{"formula": "CaAl2F8", "sg": "C2/c", "xc": "r2SCAN", "44 component of the elastic stiffness tensor in Voigt notation [GPa]": 34.0, "55 component of the elastic stiffness tensor in Voigt notation [GPa]": 36.7, "66 component of the elastic stiffness tensor in Voigt notation [GPa]": 27.4, "15 component of the elastic stiffness tensor in Voigt notation [GPa]": -40.4, "25 component of the elastic stiffness tensor in Voigt notation [GPa]": -10.6, "35 component of the elastic stiffness tensor in Voigt notation [GPa]": -31.8}
{"formula": "Al3Ba3P5", "sg": "R-3c", "xc": "r2SCAN+rVV10", "11 component of the elastic stiffness tensor in Voigt notation [GPa]": 69.4, "12 component of the elastic stiffness tensor in Voigt notation [GPa]": 36.5, "13 component of the elastic stiffness tensor in Voigt notation [GPa]": 27.4, "33 component of the elastic stiffness tensor in Voigt notation [GPa]": 84.9, "44 component of the elastic stiffness tensor in Voigt notation [GPa]": 31.7, "14 component of the elastic stiffness tensor in Voigt notation [GPa]": -2.9}